DFT results

amorphous Ta2O5 with 4.7 OH per nm², reaction O-H* + Ru(EtCp)2 → O-Ru(EtCp)* + EtCpH (Ru(EtCp)2 = bis(ethylcyclopentadienyl)ruthenium) at a full inhibitor layer of ethanol (bound by EtOH + OH* → C2H5O* + H2O; 4.7 per nm²), less one molecule per cell,, 1.27 nm² cell, gas at 10 Pa; transition-state theory on optB88-vdW//r²SCAN+rVV10 (remark: not checked against measurements; from a constrained structure, not a true saddle; one patch of a glass that a learned potential made; the slab has a lower form; with estimated vibrations); lg(r_net / s⁻¹) per site, competing pathways excluded, T = 150 °C -10.1; lg(r_net / s⁻¹) per site, competing pathways excluded, T = 250 °C -8.6; lg(r_net / s⁻¹) per site, competing pathways excluded, T = 350 °C -7.6
P21/c monoclinic phase of ZrO₂ with Sc dopants on 9.38% of cation sites and V co-dopants on 9.38%, stress-free, one quasi-random Zr26Sc3V3O64 cell; HSE06; orientationally averaged static dielectric constant, clamped cell 22.1; smallest principal static relative permittivity, strain-clamped 16.7; ε2^S (static, ε1^S ≤ ε2^S ≤ ε3^S, principal values) 22.9; greatest principal value of the static relative permittivity tensor at zero strain change 26.6
gas-phase dissociative ionization e⁻ + IrMeCl3 → IrMeCl2 + Cl⁺ + 2 e⁻; CCSD(T)//ωB97X-D3(BJ) (remark: not checked against measurements); minimum energy thermochemically required for the reaction at 0 K 15.20 eV
otherwise hydrogen-covered silicon (110) face, band of the Si-H stretch of SiH bonded to three Si (one mode per cell) at the reacting site before the step SiH2Cl2(g) → SiHCl2* + H* (at two bonded surface atoms (bare Ge and bare Ge)), 1.3 nm² cell; PBEsol (remark: not checked against measurements); integrated IR absorption intensity per cell, polarised along the surface normal 9.7 km/mol
pair of neutral O and Ag atoms in vacuum, lowest electronic state found, spin-unrestricted; scalar-relativistic r²SCAN; net number of unpaired electrons at 1.1 Å 1; net number of unpaired electrons at 1.2 Å 1; net number of unpaired electrons at 1.3 Å 1; net number of unpaired electrons at 1.4 Å 1; net number of unpaired electrons at 1.5 Å 1; net number of unpaired electrons at 1.6 Å 1
CF₂C(O)O* dissociation to CFC(O)O* + F* at the (211) surface of rhodium; r²SCAN+rVV10//rev-vdW-DF2 (remark: the same calculation in rev-vdW-DF2 missed its lab check; the slab's lower magnetic state isn't used); forward activation barrier from the adsorbed reactant 0.75 eV
pristine RuAl(110), Cl atom (bonded to W, and to Ru of the surface; Cl-W 2.32 Å, Cl-surface Ru 2.41 Å) of intact adsorbed WOCl4, coverage 1.00 per nm²; RPBE ΔSCF on r²SCAN+rVV10 geometries (remark: not checked against measurements; at best metastable, as a reacted form is lower); Cl 2p3/2 CLS vs. W-bonded Cl in gas-phase WOCl₄ (WF of the adsorbate-free surface added) -2.07 eV
amorphous SiO2 with 4.1 OH per nm², carrying the product of O-H* + Mo(PhEt)2 → O-Mo(PhEt)(PhEt·H)*, reaction Mo(PhEt)(PhEt·H)* + H2 → MoH(PhEt)(PhEt·H)* + H* (with that H on an atom that held the fragment), 1.45 nm² cell; optB88-vdW//r²SCAN+rVV10 (remark: not checked against measurements; a lower path may exist; a structure isn't fully relaxed; one patch of a glass that a learned potential made; the precursor's own reaction is doubtful; the saddle covers only part of the step; the slab has a lower form); activation energy Ea referenced to the adsorbed state 1.04 eV; TS energy relative to separated reactants 0.94 eV